At the r2SCAN+rVV10 level, ZnGa3ON3 (P1) shows a bulk modulus of 184 GPa.
According to r2SCAN+U, monoclinic SrGdMnGaO<sub>6</sub> (No. 4) has a bulk modulus of 184 GPa.
According to DFT (r2SCAN), orthorhombic Pa<sub>2</sub>AlC<sub>2</sub> (No. 62) has a bulk modulus of 144 GPa.
At the DFT (r2SCAN) level, cubic TiVRuAl (No. 216) shows a bulk modulus of 175 GPa.
At the DFT (r2SCAN) level, orthorhombic MnCoB<sub>2</sub> (No. 26) shows a bulk modulus of 257 GPa.
At the DFT (r2SCAN) level, rhombohedral Mg<sub>3</sub>IrO<sub>6</sub> (No. 146) shows a bulk modulus of 157 GPa.
At the DFT (r2SCAN) level, tetragonal NaRuO<sub>2</sub>F<sub>2</sub> (No. 113) shows a bulk modulus of 91 GPa.
According to DFT (r2SCAN), monoclinic Fe<sub>7</sub>Al (No. 12) has a bulk modulus of 167 GPa.
At the DFT (r2SCAN) level, rhombohedral Zn<sub>2</sub>Co<sub>3</sub>IrS<sub>8</sub> (No. 166) shows a bulk modulus of 118 GPa.
At the r2SCAN+rVV10 level, monoclinic CrXeF<sub>6</sub> (No. 14) shows a bulk modulus of 17 GPa.
According to DFT (r2SCAN), CaCN2 (R-3m) has a bulk modulus of 75 GPa.
At the DFT (r2SCAN) level, Heusler Co<sub>2</sub>ZrSn shows a bulk modulus of 162 GPa.
At the DFT (PBEsol) level, V2NiH6 (I4/mmm) shows a bulk modulus of 179 GPa.
According to DFT (r2SCAN), hexagonal Ni<sub>4</sub>Sb<sub>3</sub>Te<sub>2</sub> (No. 194) has a bulk modulus of 49 GPa.
According to DFT (r2SCAN), orthorhombic ZrNiPt (No. 62) has a bulk modulus of 181 GPa.
At the DFT (r2SCAN) level, trigonal ZnGa<sub>2</sub>S<sub>4</sub> (No. 164) shows a bulk modulus of 57 GPa.
According to DFT (r2SCAN), tetragonal YFeRhSi<sub>2</sub> (No. 129) has a bulk modulus of 135 GPa.
According to DFT (r2SCAN), tetragonal Mn<sub>2</sub>FeGa<sub>7</sub>N<sub>10</sub> (No. 115) has a bulk modulus of 185 GPa.
According to DFT (r2SCAN), Mg8Fe2O11 (P-3m1) has a bulk modulus of 107 GPa.
According to DFT (r2SCAN), monoclinic Tm<sub>3</sub>ScS<sub>6</sub> (No. 12) has a bulk modulus of 58 GPa.
According to r2SCAN+U, triclinic CaFe<sub>6</sub>O<sub>10</sub> (No. 2) has a bulk modulus of 145 GPa.
At the r2SCAN+rVV10 level, tetragonal Li<sub>2</sub>BeSiO<sub>4</sub> (No. 82) shows a bulk modulus of 121 GPa.
According to r2SCAN+rVV10, monoclinic In<sub>5</sub>Se<sub>6</sub> (No. 12) has a bulk modulus of 51 GPa.
At the DFT (r2SCAN) level, Sr7Fe2Al2Ti4As2O17 (I4/mmm) shows a bulk modulus of 133 GPa.
According to r2SCAN+U, rhombohedral NiV<sub>2</sub>Cl<sub>6</sub> (No. 148) has a bulk modulus of 18 GPa.
At the r2SCAN+U+rVV10 level, rhombohedral CuZnVO<sub>4</sub> (No. 146) shows a bulk modulus of 97 GPa.
At the DFT (r2SCAN) level, Ti2NiB3 (Pmmm) shows a bulk modulus of 236 GPa.
At the DFT (r2SCAN) level, orthorhombic InWN<sub>3</sub> (No. 67) shows a bulk modulus of 121 GPa.
According to r2SCAN+rVV10, monoclinic Na<sub>4</sub>MgWO<sub>6</sub> (No. 15) has a bulk modulus of 95 GPa.
According to DFT (r2SCAN), WMn4B2 (Cmmm) has a bulk modulus of 181 GPa.
According to DFT (r2SCAN), V3Se4 (P63/m) has a bulk modulus of 48 GPa.
According to DFT (r2SCAN), monoclinic Sc<sub>10</sub>Ti<sub>13</sub>N<sub>27</sub> (No. 12) has a bulk modulus of 196 GPa.